First-principles data

* rhombohedral HoAgO2 in R-3m, no. 166, lattice parameters set to NaHoO2 values: r2SCAN meta-GGA highest spin magnetic moment among all atomic sites 3.886 μB
* trigonal Mn2HfBa3O9 in P-3m1, no. 164: r2SCAN meta-GGA highest spin magnetic moment among all atomic sites 2.762 μB